Calculated properties

Formula; System; Functional; Remark; Result
gas-phase reaction between In(CH₃)₃ and CH₃ yielding In(CH₂)(CH₃)₂ and CH₄ by abstraction; -; PW6B95-D3(BJ)//ωB97X-D3(BJ); the same calculation in ωB97M-V missed its lab check on activation energies; enthalpic barrier at 298 K from infinitely separated reactants along the doublet reaction path 39.5 kJ/mol
gas-phase reaction Ge(OiPr)4 + NH3 → Ge(NH2)(OiPr)3 + iPrOH; -; ωB97M(2)//PBE0-D3(BJ); "not checked against measurements; the barrier from the reactants' complex may be much higher"; apparent enthalpy barrier of the single step at 298 K, relative to infinitely separated reactants 77.8 kJ/mol
gas-phase reaction MoF₅ + HCl → MoClF₄ + HF; -; CCSD(T)//ωB97X-D3(BJ); "the same calculation in ωB97M-V missed its lab check on activation energies; its basis overbinds saddles with such heavy atoms, so the barrier is probably too low"; enthalpic barrier at 298 K from infinitely separated reactants along the doublet reaction path 0.3 kJ/mol
gas-phase reaction HfCpCl3 + Si(OCH3)(OSiH3)3 → Hf(CH3O)Cl3 + Si(OSiH3)3(cyclo[CHCHCHCHCH]); "second reactant: a molecular model of a methoxy group; surface modeled: silica"; ωB97M-V//ωB97X-D3(BJ); "not checked against measurements; another of the model's groups binds in the highest saddle, which may lie too low"; enthalpy of the singlet transition state relative to the separated reactants at 298 K 144.5 kJ/mol
gas-phase reaction As(OtBu)3 + NH3 → As(NH2)(OtBu)2 + tBuOH; -; r2SCAN-D4//PBE0-D3(BJ); "not checked against measurements; the barrier from the reactants' complex may be much higher"; apparent enthalpy barrier of the single step at 298 K, relative to infinitely separated reactants 135.6 kJ/mol
the gas-phase ligand exchange NbCl5 + SiH3N(CH3)2 → Nb(N(CH3)2)Cl4 + SiH3Cl; -; PW6B95-D3(BJ)//ωB97X-D3(BJ); not checked against measurements; enthalpy of the singlet transition state relative to the separated reactants at 298 K 7.8 kJ/mol
gas-phase reaction SiH3(NHMe) → SiH2 + MeNH2; -; PBE0-D3(BJ); "not checked against measurements; the saddle lies below the separated products"; "one-step enthalpy of the transition state relative to the reactants at 298 K 272.7 kJ/mol; entropy of activation at 298 K and 1 bar (one step) -5 J/(mol K)"
gas-phase reaction Hf(N(CH3)2)3Cp → HfH(N(CH3)2)2Cp + CH3NCH2; -; ωB97M-V//PBE0-D3(BJ); this method missed its lab check on main-group barriers; Eyring activation enthalpy at 298 K (single step) 184.9 kJ/mol
the gas-phase reaction Al(iPr-amd)Cl2 → AlHCl2 + CH3CH(CH3)NC(CH3)NC(CH3)CH3; iPr-amd: N,N'-diisopropylacetamidinate; PBE0-D3(BJ); "the same calculation in ωB97M-V missed its lab check on main-group barriers; the saddle lies below the separated products; a bond opens before this saddle, over an unknown barrier"; "Eyring activation enthalpy at 298 K (single step) 179.5 kJ/mol; activation entropy at 298 K and 1 bar (one step) -19 J/(mol K)"
oxidative addition reaction RhCl(CO)₂ + H₂O → RhH(OH)Cl(CO)₂ in the gas phase; -; ωB97M-V//ωB97X-D3(BJ); this method missed its lab check on activation energies; enthalpy of the singlet transition state relative to the separated reactants at 298 K 71.8 kJ/mol
gas-phase activation of CH₄ by Ir(acac)(CO)₂ to give the oxidative-addition product IrH(acac)(CH₃)(CO)₂; acac: acetylacetonate; PBE0-D3(BJ)//ωB97X-D3(BJ); the same calculation in ωB97M-V missed its lab check on activation energies; enthalpy of the singlet transition state relative to the separated reactants at 298 K 163.4 kJ/mol
gas-phase reaction between SiH₃N(CH₃)₂ and CH₃ yielding SiH₃N(CH₂)(CH₃) and CH₄ by abstraction; -; r2SCAN-D4//ωB97X-D3(BJ); the same calculation in ωB97M-V missed its lab check on activation energies; enthalpic barrier at 298 K from infinitely separated reactants along the doublet reaction path 19.3 kJ/mol